First-principles data

Crystal; Space group; Case; Method; Computed band gap E_g [eV]
SnZnSe2; P63mc, No. 186; -; evGW@r2SCAN; 0.91
Mg2SeTe; R3m, No. 160; -; PBEsol0; 3.17
In4NAs3; P3m1, No. 156; -; HSE; 0.00
MnNi3Ga2; P-3m1, No. 164; biaxial ε_∥ = -1.5%, (0001) plane; MS-PBEl; 0.00